DFT results

We ran PBE+D3(BJ) on Hf3SeS5 (P31m) and found that its heat of formation is -1.6 eV/atom.